First-principles data

diamond cubic Si (Fd-3m), In on Si's site next to interstitial Fe, charge +1, spin 2, about Cs symmetry, nucleus: Si with 4 Si at 2.36 Å, 5.93 Å from the atom with the most spin, mean of 2 alike; PBEsol on HSE06 geometries (remark: another electronic state than HSE06's; not a gapped ground state in this method); spin-up minus spin-down electron count in the atom's Voronoi cell: 0.025 electrons